Task: estimate the DFT-r2SCAN result for Re substituting for Ta in CsB2TaO6 (Pmn21) (1 in 4).
Answer: total spin magnetic moment of the cell 2 Bohr magnetons

Task: estimate the EV93 result for As substituting for O (site 2 of 3) in ZnSO4 (Pnma) (3.12% As).
Answer: total spin magnetic moment of the cell 1.006 Bohr magnetons and maximum atom-resolved spin moment 0.429 Bohr magnetons

Task: estimate the BEEF-vdW result for Cr(Ti) in CuMoTiZr (F-43m) (1 of 8 replaced) (remark: doubtful).
Answer: total spin magnetic moment of the cell 3.024 Bohr magnetons

Q: What does DFT (LDA) give for Bi(Se) (site 2 of 3) in α-As2Se3 (1 of 24 replaced)?
A: The total spin magnetic moment of the cell is 1.002 Bohr magnetons and the maximum atom-resolved spin moment is 0.374 Bohr magnetons.

Q: What does DFT-PBEsol give for V(Fe)^{×} (site 2 of 2) in FeLa (P63/mmc) (32-site supercell) (remark: doubtful)?
A: The total spin magnetic moment of the cell is 16.43 Bohr magnetons.

Q: What does DFT-PBEsol give for Mn(Ag) in chalcopyrite AgInTe2 (1 of 8 replaced)?
A: The total spin magnetic moment of the cell is 4.081 Bohr magnetons and the maximum atom-resolved spin moment is 3.941 Bohr magnetons.

Q: What does DFT (LDA) give for Cd substituting for Ag in Ag2HgO4 (I41/a) (1 in 8)?
A: The total spin magnetic moment of the cell is 0.995 Bohr magnetons and the maximum atom-resolved spin moment is 0.201 Bohr magnetons.

Q: What does DFT-PBEsol give for V(O)^{×} (site 1 of 3) in Fe2O7P2 (C2/m) (33-site supercell)?
A: The total spin magnetic moment of the cell is 24 Bohr magnetons and the maximum atom-resolved spin moment is 3.532 Bohr magnetons.